Simulation summary

Crystal  Symmetry  Method  Refractive index at long wavelengths  Electronic permittivity  Refractive index at 589 nm  Birefringence at long wavelengths  Birefringence at 589 nm  Onset of direct absorption at 1 per μm [eV]
HfS  I41md  r²SCAN shifted to the HSE06 gap  5.20  27.0  3.44  0.958  0.388  0.44